crystal & space group & system & method & remark & result \\
\hline
stannite-type CZSiS & - & holes & HSE06 + spin-orbit coupling & - & maximum PF/τ at room temperature 15 ×10¹⁰ W/(m K² s); maximum PF/τ at 600 K 48 ×10¹⁰ W/(m K² s); maximum PF/τ at 900 K 75 ×10¹⁰ W/(m K² s) \\
CuMgYP$_{2}$ & P3m1, no. 156 & electrons & r2SCAN + spin-orbit coupling & The undoped crystal's own electrons and holes change the coefficient by 10 μV/K or more up to 10¹⁹ per cm³ at 600 K and up to 10²⁰ at 900 K, and the second set's often at heavier doping and lower temperature too. Those values, of which some even have their sign reversed, hang on the gap, and on giving electrons and holes the same relaxation time. r2SCAN usually makes a gap too narrow. HSE06 gives these bands a gap of 0.77 eV & thermoelectric power (TEP) at 600 K with doping of 1e+18 per cubic centimetre -91 μV/K; thermoelectric power (TEP) at 600 K with doping of 1e+19 per cubic centimetre -386 μV/K; thermoelectric power (TEP) at 600 K with doping of 1e+20 per cubic centimetre -232 μV/K; thermoelectric power (TEP) at 600 K with doping of 1e+21 per cubic centimetre -95 μV/K \\